Simulation summary

Q: What does PBE give for CrSiMo2N4 [P-3m1, no. 164] ((2,2) superlattice)?
A: The density of states within about 0.4 eV of the Fermi level is 0.477 states/eV per atom.

Task: estimate the PBE result for stannite Cu2MnSnSe4.
Answer: density of states within about 0.4 eV of the Fermi level 0.236 states/eV per atom, spin polarisation near the Fermi level 11.15 % and largest spin moment on one atom 4.120 μB

Task: estimate the LDA result for TiMoSiGe [P3m1, no. 156] ((3,3) superlattice).
Answer: density of states within about 0.4 eV of the Fermi level 0.635 states/eV per atom

Q: What does LDA give for TiNbCo2Pt2Al2 [Pmmm, no. 47] ((2,2) superlattice) (remark: doubtful: the average over energy may be far from the value at the Fermi level itself, and can even change the other way)?
A: The density of states within about 0.4 eV of the Fermi level is 0.996 states/eV per atom.

Q: What does PBEsol give for Al2Ga2N2PAs [P1, no. 1] ((2,2) superlattice)?
A: The density of states within about 0.4 eV of the Fermi level is 0.115 states/eV per atom.

Q: What does PBEsol give for Cd2TeSe [P4/mmm] (1 + 1 superlattice) (remark: doubtful)?
A: The density of states within about 0.4 eV of the Fermi level is 0.292 states/eV per atom.

Q: What does PBE give for CaLaPbSn5 [Pmm2, no. 25] ((1,1) superlattice)?
A: The density of states within about 0.4 eV of the Fermi level is 0.475 states/eV per atom.

Q: What does PBE give for SbAlNAs [P3m1] (remark: doubtful)?
A: The density of states within about 0.4 eV of the Fermi level is 0.139 states/eV per atom.

Q: What does PBEsol give for LaThAg4 [P6/mmm, no. 191] ((2,2) superlattice)?
A: The density of states within about 0.4 eV of the Fermi level is 0.765 states/eV per atom.

Task: estimate the LDA result for Ti4Al2CN [P-3m1, no. 164] ((1,1) superlattice).
Answer: density of states within about 0.4 eV of the Fermi level 0.442 states/eV per atom

Task: estimate the revPBE result for PtRuNi2Si4 [Pm, no. 6].
Answer: density of states within about 0.4 eV of the Fermi level 0.322 states/eV per atom

Q: What does PBE give for PdPtGeSi [Pc, no. 7] ((2,2) superlattice)?
A: The density of states within about 0.4 eV of the Fermi level is 0.297 states/eV per atom.